CaSn3S4 in Cm | an optimally tuned hybrid (PBE-based) | tuned short-range Fock exchange fraction α: 22.1 % | spread Ω of the Wannier function used in the optimal tuning: 2.45 Å²
Ga2Cu2SeS3 in C2 | an optimally tuned hybrid (PBE-based) | tuned short-range Fock exchange fraction α: 25.4 % | spread Ω of the Wannier function used in the optimal tuning: 3.74 Å²
Zn2TaN3 in Cmc21 | an optimally tuned hybrid (PBE-based) | tuned short-range Fock exchange fraction α: 19.4 % | spread Ω of the Wannier function used in the optimal tuning: 2.78 Å²
zinc beryllium oxide ZnBeO2 in I-42d | an optimally tuned hybrid (PBE-based) | tuned short-range Fock exchange fraction α: 30.4 % | spread Ω of the Wannier function used in the optimal tuning: 0.93 Å²
ilmenite-type ZnGeO3 in R-3 | an optimally tuned hybrid (PBE-based) | tuned short-range Fock exchange fraction α: 25.7 % | spread Ω of the Wannier function used in the optimal tuning: 0.90 Å²
Ga2GeSe in I-42d | an optimally tuned hybrid (PBE-based) | tuned short-range Fock exchange fraction α: 24.9 % | spread Ω of the Wannier function used in the optimal tuning: 4.49 Å²
Cu2CdSiSe4 in Pmn21 | an optimally tuned hybrid (PBE-based) | tuned short-range Fock exchange fraction α: 26.3 % | spread Ω of the Wannier function used in the optimal tuning: 4.59 Å²
YVO4 (yttrium vanadate) in I41/amd, permittivity: HSE06 | an optimally tuned hybrid (PBE-based, from HSE06's permittivity) | tuned short-range Fock exchange fraction α: 22.7 % | spread Ω of the Wannier function used in the optimal tuning: 1.11 Å²
BaAg2O2 in I41/amd | an optimally tuned hybrid (PBE-based) | tuned short-range Fock exchange fraction α: 18.7 % | spread Ω of the Wannier function used in the optimal tuning: 1.42 Å²
CuPt-ordered Ga0.5Al0.5As in R3m | an optimally tuned hybrid (PBE-based) | tuned short-range Fock exchange fraction α: 30.8 % | spread Ω of the Wannier function used in the optimal tuning: 3.01 Å²
barium yttrium gallium telluride Ba2YGaTe5 in Cmc21 | an optimally tuned hybrid (PBE-based) | tuned short-range Fock exchange fraction α: 41.4 % | spread Ω of the Wannier function used in the optimal tuning: 3.54 Å²
calcium cadmium arsenide Ca2CdAs2 in Cmc21 | an optimally tuned hybrid (PBE-based) | tuned short-range Fock exchange fraction α: 26.9 % | spread Ω of the Wannier function used in the optimal tuning: 3.35 Å²
Al2Cu2TeS3 in C2 | an optimally tuned hybrid (PBE-based) | tuned short-range Fock exchange fraction α: 25.8 % | spread Ω of the Wannier function used in the optimal tuning: 4.74 Å²
chalcopyrite copper aluminium disulphide in I-42d | an optimally tuned hybrid (PBE-based) | tuned short-range Fock exchange fraction α: 25.9 % | spread Ω of the Wannier function used in the optimal tuning: 3.08 Å²
zinc vanadium nitride Zn2VN3 in Cmc21 | an optimally tuned hybrid (PBE-based) | tuned short-range Fock exchange fraction α: 14.6 % | spread Ω of the Wannier function used in the optimal tuning: 1.72 Å²
cesium tin selenide Cs2SnSe3 in C2/m | an optimally tuned hybrid (PBE-based) | tuned short-range Fock exchange fraction α: 36.6 % | spread Ω of the Wannier function used in the optimal tuning: 2.71 Å²
strontium oxide SrO3 in Aea2 | an optimally tuned hybrid (PBE-based) | tuned short-range Fock exchange fraction α: 41.4 % | spread Ω of the Wannier function used in the optimal tuning: 2.40 Å²
Al2GeTe in I-42d | an optimally tuned hybrid (PBE-based) | tuned short-range Fock exchange fraction α: 26.6 % | spread Ω of the Wannier function used in the optimal tuning: 3.94 Å²
scandium iridium oxide Sc3IrO6 in R-3 | an optimally tuned hybrid (PBE-based) | tuned short-range Fock exchange fraction α: 22.1 % | spread Ω of the Wannier function used in the optimal tuning: 2.82 Å²
silver zinc indium telluride AgZn2InTe4 in I-4 | an optimally tuned hybrid (PBE-based) | tuned short-range Fock exchange fraction α: 32.2 % | spread Ω of the Wannier function used in the optimal tuning: 3.41 Å²
zinc indium aluminum telluride ZnInAlTe4 in I-4 | an optimally tuned hybrid (PBE-based) | tuned short-range Fock exchange fraction α: 32.1 % | spread Ω of the Wannier function used in the optimal tuning: 3.31 Å²
X1-lanthanum monosilicate | an optimally tuned hybrid (PBE-based) | tuned short-range Fock exchange fraction α: 24.2 % | spread Ω of the Wannier function used in the optimal tuning: 1.54 Å²
indium aluminum nitride InAl2N3 in Cmc21 | an optimally tuned hybrid (PBE-based) | tuned short-range Fock exchange fraction α: 21.8 % | spread Ω of the Wannier function used in the optimal tuning: 1.95 Å²
BaCu2SnS4 (barium copper tin sulfide) in P3121 | an optimally tuned hybrid (PBE-based) | tuned short-range Fock exchange fraction α: 26.4 % | spread Ω of the Wannier function used in the optimal tuning: 0.75 Å²